DFT results

Q: What does MACE-MPA-0 (machine-learned potential) give for NiFe₂Mo (P4/mmm) (under 2.5 GPa)?
A: The lowest q = 0 optical phonon frequency ν_opt (minus sign if imaginary) is 146.0 cm^-1.

Q: What does SevenNet-0+D3(BJ) (machine-learned potential) give for hexagonal mercury oxide?
A: The lowest q = 0 optical phonon frequency ν_opt (minus sign if imaginary) is 40.45 cm^-1.